Computed values

Task: estimate the r²SCAN+rVV10 result for In2Ca3Br8 (space group C2/m, No. 12).
Answer: shear modulus of elasticity 4 GPa and modulus of elasticity in tension 11 GPa

Task: estimate the DFT (r2SCAN) result for the AuAg3La20S32(102) surface (space group I-4, No. 82).
Answer: γ_surf 0.6 J m⁻²

Task: estimate the r²SCAN+rVV10 result for Al2MoO6 (space group P42/mnm).
Answer: shear modulus of elasticity 135 GPa and modulus of elasticity in tension 342 GPa

Task: estimate the DFT (r2SCAN) result for Sn6SiO8 (space group P63mc, No. 186) (remark: no self-trapped carrier was found).
Answer: self-trapping energy E_ST for electrons 0.00 eV

Task: estimate the r²SCAN+rVV10 result for Bi5S7 (space group C2/m, No. 12).
Answer: elongation of the Wulff shape 1.22, flatness of the equilibrium crystal habit 1.018, surface area fraction of the dominant form on the equilibrium crystal shape 18 %, surface energy weighted by Wulff facet area fractions 0.37 J m⁻², 5 nm particle formation energy -0.295 eV per atom and Wulff shape sphericity Ψ 0.94

Q: What does DFT (r2SCAN) give for the TiHg7Cs8H8F48(021) surface (space group Cm, No. 8) (remark: perhaps lowered by a distortion)?
A: The γ_surf is 0.2 J m⁻².

Q: What does r²SCAN+rVV10 give for the Cd4Te2SeS(110) surface (space group I-4, No. 82)?
A: The semi-local DFT ionization potential (IP) is 5.74 eV and the semilocal EA is 4.64 eV.

Task: estimate the hybrid DFT (HSE06) result for GaZn2LiS4 (space group I-42m, No. 121).
Answer: theoretical band gap 3.7 eV

Q: What does the study of adsorption in HSE06+D4 (starting from r²SCAN+rVV10's structures) give for the rock-salt lead polonide(110) surface?
A: The HSE06+D4 adsorption energy of oxygen is 2.06 eV, the HSE06+D4 adsorption energy of sulfur is 0.68 eV and the HSE06-D4 adsorption energy of O relative to that of S is 1.38 eV.

Q: What does r²SCAN with spin-orbit coupling, by independent particles and with the shift to G0W0's gap give for BiCaO2Cl (space group P21/m, No. 11) (gap: G0W0, wavelength: 589, thickness: 500)?
A: The variation of the optical absorption onset with polarisation (SOC included) is 0.00 eV, the absorption coefficient at 589 nm with SOC is 0 per μm, the upper limit of solar power conversion efficiency (PCE) for a 500 nm film with SOC included is 0.0 %, the high-frequency dielectric constant in the independent-particle approximation with spin-orbit coupling is 3.67 and the Abbe number with SOC is 31.7.

Q: What does hybrid DFT (HSE06) give for barium metaniobate (space group Pmma, No. 51)?
A: The smallest vertical energy difference, up to 5 eV, between the electron band and the next band near the conduction band edge in HSE06 is 0.00 eV.

Task: estimate the r²SCAN+rVV10 result for La4Sn3 (space group I-43d).
Answer: B_0 51 GPa

Task: estimate the r²SCAN+rVV10 result for the Zr3N2(105) surface (space group Immm, No. 71).
Answer: work function Φ 2.9 eV

Q: What does a search for hops corrected in HSE06 (with a learned potential, which alone relaxed some or all structures) give for orthorhombic calcium titanium trioxide (ion: O, by: vacancy, directions: 1) (remark: here with no correction for the supercell's size)?
A: The HSE06 migration energy for vacancy-mediated O diffusion along the most favorable pathway is 0.31 eV.

Task: estimate the DD-r²SCANH with spin-orbit coupling result for YSiSe3 (space group P21/c, No. 14).
Answer: theoretical band gap 2.9 eV

Task: estimate the DFT (r2SCAN) result for the (213) surface of Nb2Mo (space group I4/mmm).
Answer: γ_surf 2.8 J m⁻²

Task: estimate the r²SCAN+U result for CrFe8Li16B7O32 (space group P1, No. 1).
Answer: volume 10 A^3/atom

Q: What does DFT (r2SCAN) give for H in an interstitial position in Ga2MgY2 (space group P4/mbm, No. 127)?
A: The H–host binding energy for a single guest atom is 0.70 eV, the effective volume of one added hydrogen atom is -3.2 Å^3 and the change in total magnetic moment of the cell on adding one H atom is 0.00 Bohr magnetons.

Task: estimate the rev-vdW-DF2 result for SiAs2Se4 (space group R-3m).
Answer: volume 22 A^3/atom

Q: What does r²SCAN+D4 give for WTaSe4 (space group P-6m2, No. 187)?
A: The crystallographic density D_x is 8.65 g/cm^3, the energy relative to competing phases is 21 meV atom⁻¹ and the total density of states (TDOS) at E_F is 0.26 per eV per atom.
Experiment gives W0.50Ta0.50Se2 (alloy, CdCl2 type, R-3m) a density of 8.999 g/cm³ (powder, X-ray density).

Task: estimate the r²SCAN+rVV10 result for BaB2Se6 (space group Cmce, No. 64).
Answer: shear modulus of elasticity 13 GPa and modulus of elasticity in tension 34 GPa

Q: What does DFT (r2SCAN) give for Ta6Mo5Fe (space group Immm)?
A: The crystallographic density D_x is 13.77 g/cm^3, the energy relative to competing phases is 25 meV atom⁻¹, the cohesive energy is 6.87 eV per atom and the total density of states (TDOS) at E_F is 0.56 per eV per atom.

Q: What does r²SCAN+rVV10 give for the chalcopyrite zinc tin diarsenide(213) surface (remark: may be polar)?
A: The γ_surf is 0.9 J m⁻².

Q: What does DFT (r2SCAN) give for Al2Zn2O5 (space group R3m, No. 160)?
A: The volume is 10 A^3/atom.